low-density a-InGaZnO4 (ρ = 5.24 g/cm³), Ga atom (bonded to 4 O at 1.84 to 1.88 Å), melt-quench model no. 2, without defects
functional: LAK on r²SCAN geometries
remark: such values missed their lab check; a learned potential made the glass
⁷¹Ga QCC (C_Q): 18.3 MHz